Computed values

When VBr3 (space group C2/m, #12) (spins ferromagnetic) is calculated with rVV10, the ΔE_f is -1.2 eV atom⁻¹. In experiments on VBr3 (R-3), the formation enthalpy is -447.9 kJ/mol (298 K).